{"formula": "Tl2AgC2O6", "sg": "C2/m, no. 12", "xc": "r2SCAN shifted to the HSE06 gap", "long-wavelength refractive index": 2.66, "ion-clamped dielectric constant": 7.08, "birefringence in the long-wavelength limit": 1.827, "birefringence Δn at 589 nm": 1.041, "direct optical absorption onset E_onset at 1 μm⁻¹ [eV]": 1.77, "calculated optical absorption onset relative to Eg [eV]": 0.05}
{"formula": "Ca4P6O19", "sg": "P-1, no. 2", "xc": "r2SCAN shifted to the HSE06 gap", "long-wavelength refractive index": 1.60, "ion-clamped dielectric constant": 2.57, "real part of the complex refractive index at 589 nm": 1.61, "birefringence in the long-wavelength limit": 0.018, "birefringence Δn at 589 nm": 0.018, "reciprocal dispersive power": 80}
{"formula": "BaLaAgCl6", "sg": "P-31c", "xc": "r2SCAN+rVV10 shifted to the HSE06 gap", "long-wavelength refractive index": 1.71, "ion-clamped dielectric constant": 2.92, "real part of the complex refractive index at 589 nm": 1.73, "birefringence in the long-wavelength limit": 0.006, "birefringence Δn at 589 nm": 0.006, "reciprocal dispersive power": 42}
{"formula": "CrCa3N4", "sg": "Pmn2_1, no. 31", "xc": "r2SCAN shifted to the HSE06 gap", "long-wavelength refractive index": 2.38, "ion-clamped dielectric constant": 5.67, "real part of the complex refractive index at 589 nm": 2.57, "birefringence in the long-wavelength limit": 0.087, "birefringence Δn at 589 nm": 0.121, "reciprocal dispersive power": 8.3}
{"formula": "Yb3B5O12", "sg": "Pmna, no. 53", "xc": "r2SCAN shifted to the HSE06 gap", "long-wavelength refractive index": 1.78, "ion-clamped dielectric constant": 3.15, "real part of the complex refractive index at 589 nm": 1.79, "birefringence in the long-wavelength limit": 0.057, "birefringence Δn at 589 nm": 0.063, "reciprocal dispersive power": 57}
{"formula": "Sn2PuLiSe4", "sg": "P2/m, no. 10", "xc": "r2SCAN+rVV10 shifted to the HSE06 gap", "long-wavelength refractive index": 3.23, "ion-clamped dielectric constant": 10.4, "real part of the complex refractive index at 589 nm": 3.50, "birefringence in the long-wavelength limit": 0.168, "birefringence Δn at 589 nm": 0.292, "direct optical absorption onset E_onset at 1 μm⁻¹ [eV]": 1.32}
{"formula": "C16H28CoN10O10", "sg": "P-1, no. 2", "xc": "r2SCAN+rVV10 shifted to the HSE06 gap", "long-wavelength refractive index": 1.59, "ion-clamped dielectric constant": 2.52, "real part of the complex refractive index at 589 nm": 1.60, "birefringence in the long-wavelength limit": 0.122, "birefringence Δn at 589 nm": 0.128, "reciprocal dispersive power": 64}
{"formula": "IOF3", "sg": "P2_12_12_1, no. 19", "xc": "r2SCAN+rVV10 shifted to the HSE06 gap", "long-wavelength refractive index": 1.79, "ion-clamped dielectric constant": 3.22, "real part of the complex refractive index at 589 nm": 1.83, "birefringence in the long-wavelength limit": 0.086, "birefringence Δn at 589 nm": 0.095, "reciprocal dispersive power": 28}
{"formula": "K4La3BiS8", "sg": "R-3m", "xc": "r2SCAN+rVV10 shifted to the HSE06 gap", "long-wavelength refractive index": 2.27, "ion-clamped dielectric constant": 5.14, "real part of the complex refractive index at 589 nm": 2.40, "birefringence in the long-wavelength limit": 0.150, "birefringence Δn at 589 nm": 0.191, "reciprocal dispersive power": 13}
{"formula": "Zr2IBr5", "sg": "Amm2", "xc": "r2SCAN+rVV10 shifted to the HSE06 gap", "long-wavelength refractive index": 2.82, "ion-clamped dielectric constant": 7.95, "birefringence in the long-wavelength limit": 1.850, "birefringence Δn at 589 nm": 1.340, "direct optical absorption onset E_onset at 1 μm⁻¹ [eV]": 1.20, "calculated optical absorption onset relative to Eg [eV]": 0.37}
{"formula": "TiNa6I8", "sg": "R-3m, no. 166", "xc": "r2SCAN+U+rVV10 shifted to the HSE06 gap", "long-wavelength refractive index": 1.87, "ion-clamped dielectric constant": 3.51, "real part of the complex refractive index at 589 nm": 1.92, "reciprocal dispersive power": 24, "direct optical absorption onset E_onset at 1 μm⁻¹ [eV]": 4.23, "calculated optical absorption onset relative to Eg [eV]": 1.44}
{"formula": "UNaBr4", "sg": "C2/m, no. 12", "xc": "r2SCAN+rVV10 shifted to the HSE06 gap", "long-wavelength refractive index": 1.85, "ion-clamped dielectric constant": 3.43, "real part of the complex refractive index at 589 nm": 2.05, "birefringence in the long-wavelength limit": 0.106, "birefringence Δn at 589 nm": 0.378, "direct optical absorption onset E_onset at 1 μm⁻¹ [eV]": 2.03}
{"formula": "CsP4H7", "sg": "P1, no. 1", "xc": "r2SCAN shifted to the HSE06 gap", "long-wavelength refractive index": 1.95, "ion-clamped dielectric constant": 3.81, "real part of the complex refractive index at 589 nm": 2.05, "birefringence in the long-wavelength limit": 0.175, "birefringence Δn at 589 nm": 0.212, "reciprocal dispersive power": 12}
{"formula": "SrEuO4B", "sg": "Pnma, no. 62", "xc": "r2SCAN shifted to the HSE06 gap", "long-wavelength refractive index": 1.74, "ion-clamped dielectric constant": 3.03, "real part of the complex refractive index at 589 nm": 1.77, "birefringence in the long-wavelength limit": 0.039, "birefringence Δn at 589 nm": 0.039, "reciprocal dispersive power": 30}
{"formula": "AgCsPSe3", "sg": "P2_1/c, no. 14", "xc": "r2SCAN+rVV10 shifted to the HSE06 gap", "long-wavelength refractive index": 2.36, "ion-clamped dielectric constant": 5.56, "real part of the complex refractive index at 589 nm": 2.52, "birefringence in the long-wavelength limit": 0.193, "birefringence Δn at 589 nm": 0.195, "direct optical absorption onset E_onset at 1 μm⁻¹ [eV]": 2.79}
{"formula": "Al2SrGe2O8", "sg": "C2/c, no. 15", "xc": "r2SCAN shifted to the HSE06 gap", "long-wavelength refractive index": 1.61, "ion-clamped dielectric constant": 2.58, "real part of the complex refractive index at 589 nm": 1.62, "birefringence in the long-wavelength limit": 0.026, "birefringence Δn at 589 nm": 0.027, "reciprocal dispersive power": 59}
{"formula": "MnCaSe2", "sg": "P-3m1, no. 164", "xc": "r2SCAN shifted to the HSE06 gap", "long-wavelength refractive index": 2.49, "ion-clamped dielectric constant": 6.18, "real part of the complex refractive index at 589 nm": 2.65, "birefringence in the long-wavelength limit": 0.021, "birefringence Δn at 589 nm": 0.020, "reciprocal dispersive power": 11}
{"formula": "ULaSr2O6", "sg": "P2_1/c, no. 14", "xc": "r2SCAN+U shifted to the HSE06 gap", "long-wavelength refractive index": 1.95, "ion-clamped dielectric constant": 3.78, "real part of the complex refractive index at 589 nm": 1.98, "birefringence in the long-wavelength limit": 0.023, "birefringence Δn at 589 nm": 0.024, "reciprocal dispersive power": 38}
{"formula": "monoclinic MnSO3·3H2O", "experiment": "MnSO3(H2O)3 (gravegliaite, Pnma): refractive index 1.596 (single crystal, at 589 nm, middle principal value)", "xc": "r2SCAN+U+rVV10 shifted to the HSE06 gap", "long-wavelength refractive index": 1.63, "ion-clamped dielectric constant": 2.65, "real part of the complex refractive index at 589 nm": 1.64, "birefringence in the long-wavelength limit": 0.039, "birefringence Δn at 589 nm": 0.042, "reciprocal dispersive power": 57}
{"formula": "AlSiPo", "sg": "R-3m, no. 166", "xc": "r2SCAN shifted to the HSE06 gap + SOC", "long-wavelength refractive index": 3.14, "ion-clamped dielectric constant": 9.87, "real part of the complex refractive index at 589 nm": 3.78, "birefringence in the long-wavelength limit": 0.231, "birefringence Δn at 589 nm": 0.343, "direct optical absorption onset E_onset at 1 μm⁻¹ [eV]": 1.87}
{"formula": "VKBr3", "sg": "P6_3/mmc, no. 194", "xc": "r2SCAN+U+rVV10 shifted to the HSE06 gap", "long-wavelength refractive index": 1.83, "ion-clamped dielectric constant": 3.34, "real part of the complex refractive index at 589 nm": 1.87, "birefringence in the long-wavelength limit": 0.042, "birefringence Δn at 589 nm": 0.050, "reciprocal dispersive power": 31}
{"formula": "Sr2HTeF", "sg": "I-4m2, no. 119", "xc": "r2SCAN shifted to the HSE06 gap", "long-wavelength refractive index": 2.15, "ion-clamped dielectric constant": 4.61, "real part of the complex refractive index at 589 nm": 2.26, "birefringence in the long-wavelength limit": 0.064, "birefringence Δn at 589 nm": 0.085, "reciprocal dispersive power": 13}
{"formula": "CaBi3O(PO4)3", "sg": "P21/m", "xc": "r2SCAN shifted to the HSE06 gap", "long-wavelength refractive index": 1.91, "ion-clamped dielectric constant": 3.63, "real part of the complex refractive index at 589 nm": 1.95, "birefringence in the long-wavelength limit": 0.059, "birefringence Δn at 589 nm": 0.069, "reciprocal dispersive power": 27}
{"formula": "Ti2HgI6", "sg": "C2/m, no. 12", "xc": "r2SCAN+U+rVV10 shifted to the HSE06 gap", "long-wavelength refractive index": 2.27, "ion-clamped dielectric constant": 5.14, "real part of the complex refractive index at 589 nm": 2.72, "birefringence in the long-wavelength limit": 0.193, "birefringence Δn at 589 nm": 0.395, "direct optical absorption onset E_onset at 1 μm⁻¹ [eV]": 1.87}